Simulation summary

formula & method & remark & result \\
\hline
R-3m Ti8C5(0001) on Pm-3m KHgF3(100) & r²SCAN+rVV10 with HSE06 band edges & this method failed a lab check: a barrier's change between two metals on one substrate & electron injection barrier -0.41 eV; hole injection barrier 2.58 eV \\
CuPd(110) on an anatase-structured TiO2(101) substrate & r²SCAN+rVV10 with HSE06 band edges & - & electron injection barrier 0.29 eV \\
full-Heusler Co2MnAl(100)/tetragonal Cu2ZnGeSe4(001) contact & r²SCAN+rVV10 with HSE06 band edges & this method failed a lab check: a barrier's change between two metals on one substrate & electron injection barrier 0.38 eV; hole injection barrier 0.41 eV \\
CaBi2 on GaN(10-10) & r²SCAN with HSE06 band edges & this method failed its lab check & electron injection barrier 0.72 eV; hole injection barrier 2.43 eV \\